Task: estimate the r²SCAN result for the (0 1 0) face of Ag₃BiTe₄ (Pmn2₁) (slab thickness = 15.5 Å).
Answer: work function φ 5.04 eV

Task: estimate the r²SCAN result for the (1 0 0) face of V₄W₅ (I4/mmm) (slab thickness = 9.2 Å).
Answer: work function φ 3.67 eV

Task: estimate the r²SCAN+SOC result for the (110) surface of TiRh4Al5 (P4/mmm) (4.2 Å film).
Answer: work function φ 4.64 eV

Task: estimate the BEEF-vdW result for a (110) film of Fe2Ge (about 11 Å thick, with Co for the outermost Fe).
Answer: work function φ 4.81 eV

Task: estimate the r²SCAN result for the (1 1 0) face of CuHfZr₂ (P4/mmm) (slab thickness = 8.9 Å).
Answer: work function φ 3.88 eV

Task: estimate the r²SCAN+SOC result for the (001) surface of Ta3Nb8 (C2/m) (6.2 Å film).
Answer: work function φ 3.74 eV

Q: What does PBEsol give for the (1 1 0) face of Ba₄CaZn (P4/mmm) (slab thickness = 8.7 Å)?
A: The work function φ is 2.43 eV.

Q: What does r²SCAN+D3(BJ)-ATM give for the (1 0 0) face of InSe₄Y₅ (I4/m) (slab thickness = 9.2 Å)?
A: The work function φ is 2.98 eV.

Q: What does PBEsol give for the (0 0 1) face of TaV₅W₆ (Immm) (slab thickness = 13.0 Å)?
A: The work function φ is 4.86 eV.

Task: estimate the PBEsol result for the (1 1 0) face of CuMgRhSn (F4̄3m) (slab thickness = 8.9 Å).
Answer: work function φ 4.10 eV

Q: What does WC give for the (1 1 0) face of PtRh₄Ti₅ (P4/mmm) (slab thickness = 8.2 Å)?
A: The work function φ is 3.89 eV.

Q: What does PBEsol give for the (010) surface of Nb5Ni (Cmmm) (13.2 Å film)?
A: The work function φ is 4.66 eV.

Q: What does r²SCAN give for an iodine atom occupying a selenium lattice site (I_Se) (site 1 of 7) in a sheet of Ga₆In₂SSe₇ (on 1 of 14 sublattice sites) (remark: doubtful)?
A: The work function φ is 4.42 eV.

Q: What does PBEsol give for the (0 0 1) face of CuGeZr (Pnma) (slab thickness = 11.0 Å)?
A: The work function φ is 3.52 eV.

Task: estimate the PBEsol+SOC result for the (111) surface of Ti6Ga2C (Fm-3m) (4.7 Å film).
Answer: work function φ 4.23 eV

Task: estimate the r²SCAN result for the (1 0 0) face of C₆Mo₂Ti₃W (C2/m) (slab thickness = 4.6 Å).
Answer: work function φ 4.08 eV

Task: estimate the vdW-DF3-opt1 result for the (1 1 0) face of AsCoNi (F4̄3m) (slab thickness = 3.8 Å).
Answer: work function φ 4.94 eV

Q: What does MS-PBEl give for a (11-20) film of MgIr2Zn6 (about 7 Å thick ({10-10} on the underlying hexagonal axes))?
A: The work function φ is 4.04 eV.

Task: estimate the PBEsol result for a neutral Se vacancy in a sheet of ZrSeTe (36-atom cell) (remark: doubtful).
Answer: work function φ 4.88 eV

Task: estimate the r²SCAN result for the (1 1 0) face of RuV₃ (Fm3̄m) (slab thickness = 8.4 Å).
Answer: work function φ 4.73 eV

Q: What does PBEsol give for the (1 0 0) face of IrO₄Rb₄ (I4/m) (slab thickness = 8.2 Å) (remark: not the ground state)?
A: The work function φ is 1.51 eV.

Task: estimate the HSE06 result for a neutral vacant antimony site (Va_Sb) (site 2 of 2) in a sheet of S₃Sb₂ (30 atoms/cell).
Answer: work function φ 5.74 eV

Q: What does HSE06 give for the (112̄0) face of GePtZr (P6₃mc) (slab thickness = 6.4 Å)?
A: The work function φ is 4.41 eV.

Task: estimate the PBEsol result for a (110) film of AgGaPd₂ (roughly 8 Å in thickness, outermost Ag sites occupied by Cu).
Answer: work function φ 4.73 eV